Simulation summary

wurtzite gallium nitride (P63mc), Mn atom occupying a Ga lattice site, charge +1, spin 3/2, about Cs symmetry, nucleus: Mn with 4 N at 1.87 to 1.91 Å, part of the defect and with the most spin / hybrid DFT (HSE06) (remark: not checked against measurements) / ⁵⁵Mn quadrupole coupling constant CQ: 73.6 MHz / η_EFG: 0.86
reaction Mo((CH3)3CN)2(N(CH3)2)2* → Mo((CH3)3CN)2(N(CH3)2)* + N(CH3)2* on Si-terminated tetragonal MoSi2(112) precovered with 19.4 Mo per nm², slab area 1.65 × 10⁻¹⁴ cm² per cell / RPBE//rev-vdW-DF2 (remark: an adsorbed state may be short-lived; no saddle, as the path falls straight to the products; the top lies below the separated reactants or products) / maximum energy along the proposed reaction path, relative to the adsorbed reactant: -0.02 eV
bare Ti-terminated TiN(111), etch step HF(g) → F (on 3 Ti) + H (on 3 Ti) (HF breaking its H-F bond), periodic surface cell, 0.93 nm² in area / RPBE//r²SCAN+rVV10 (remark: not checked against measurements; its electronic state is in doubt; r2SCAN+rVV10's magnetism here may be an artefact) / adsorption energy before reaction (negative if bound): -0.19 eV / E(product) − E(separated reactants): -3.06 eV
amorphous multicomponent oxide with In, Ga and Zn cations in a mole ratio of 3:1:1, O atom (bonded to 4 In; 3.19 Å from the defect) at interstitial H (charge -1; as H on metal; nearest metals In at 1.9 Å, In at 1.9 Å, Ga at 3.2 Å, Ga at 3.3 Å and Ga at 3.3 Å) / LAK on r²SCAN geometries (remark: such values missed their lab check; a learned potential made the glass; usually not the lowest form at this charge) / oxygen-17 quadrupolar coupling C_Q: 3.22 MHz
H-decorated C_Si near the interface of SiO2 on 4H-SiC(11-20), interface 1, 0.9 Å inside the 4H-SiC / hybrid DFT (HSE06) (remark: one site in one model; its depth differs with its charge) / spin-only total magnetic moment of the supercell, charge state 0: 1 Bohr magnetons / largest Hirshfeld atomic magnetic moment, on C, in charge state 0: 0.57 Bohr magnetons
the gas-phase dissociative ionization e⁻ + La(NH2)(OEt)2 → La(NH2)(OEt)⁺ + OEt + 2 e⁻ / ωB97M-V//ωB97X-D3(BJ) (remark: not checked against measurements; a structure keeps a stray imaginary mode) / thermochemical threshold at 0 K: 9.39 eV
Cl abstraction from adsorbed SiCl3N(C(CH3)(NCH3))(CH3), giving SiCl2N(C(CH3)(NCH3))(CH3)* and Cl*, on Ni/Si-terminated NiSi(010) (axes b < a < c) / harmonic transition-state theory on RPBE//rev-vdW-DF2 (remark: may include a sideways shift of the top layer, which this method favours; the saddle is mainly another motion than the bond's breaking) / base-10 logarithm of the reactive sticking coefficient at 300 °C: -16.6
monoclinic zirconia, Y atom occupying a Zr lattice site, net spin moment: 1 μB for charge 0, 0 μB for charge -1 / DD-r²SCAN (remark: the same atoms are lower as another defect; such values missed their lab check) / photon energy of vertical emission on electron capture at charge 0, if radiative: 3.72 eV